Computed values

K3Ni2O4 (Cmcm) was studied in r2SCAN+U+rVV10, where its density equals 3.53 g/cc and its energy relative to competing phases equals -3 meV/atom.

Within r²SCAN, Ti2Te (Pnma) is found to have a density of 6.47 g/cc, an energy relative to competing phases of 60 meV/atom, a cohesive energy (E_coh) of 4.41 eV per atom and a N(EF) of 0.54 per eV per atom.

Within PBEsol, La3Ir2B2N3 (I4/mmm) is found to have a density of 9.72 g/cc, an energy relative to competing phases of 2 meV/atom and a N(EF) of 0.27 per eV per atom.

CaIn2Se4 (R-3m) was studied in r2SCAN+rVV10, where its density equals 4.77 g/cc, its energy relative to competing phases equals 32 meV/atom and its cohesive energy (E_coh) equals 3.72 eV per atom.

Within r²SCAN, NbCuGe (Pnma) is found to have a density of 8.62 g/cc, an energy relative to competing phases of 15 meV/atom, a cohesive energy (E_coh) of 5.06 eV per atom and a N(EF) of 0.10 per eV per atom.

Within r2SCAN+rVV10, LaY3O6 (Ia-3) is found to have a density of 5.33 g/cc, an energy relative to competing phases of 30 meV/atom and a cohesive energy (E_coh) of 7.28 eV per atom.

Li3Ca3In8 (Immm) was studied in r2SCAN+rVV10, where its density equals 5.17 g/cc, its energy relative to competing phases equals 64 meV/atom, its cohesive energy (E_coh) equals 2.78 eV per atom and its N(EF) equals 0.29 per eV per atom.

Within r²SCAN, GdMgCu4 (F-43m) is found to have a density of 7.78 g/cc, an energy relative to competing phases of -24 meV/atom, a cohesive energy (E_coh) of 3.75 eV per atom and a N(EF) of 0.44 per eV per atom.

Pd8Pb (I4/mmm) was studied in r²SCAN, where its density equals 12.43 g/cc, its energy relative to competing phases equals 5 meV/atom, its cohesive energy (E_coh) equals 4.09 eV per atom and its N(EF) equals 1.13 per eV per atom.

Within r²SCAN, Y5Co2Te2 (Cmcm) is found to have a density of 5.98 g/cc, an energy relative to competing phases of -8 meV/atom, a cohesive energy (E_coh) of 4.62 eV per atom and a N(EF) of 0.66 per eV per atom.

Sr6Nb2O11 (P1) was studied in r²SCAN, where its density equals 5.03 g/cc, its energy relative to competing phases equals -7 meV/atom and its cohesive energy (E_coh) equals 6.03 eV per atom.

Within r²SCAN, calcium borophosphate (CaBPO5) (P3_121) is found to have a density of 3.16 g/cc, an energy relative to competing phases of -7 meV/atom and a cohesive energy (E_coh) of 6.10 eV per atom. Experimentally, CaBPO5 (P3121) has a density of 3.15 g/cm³ (trigonal, X-ray density).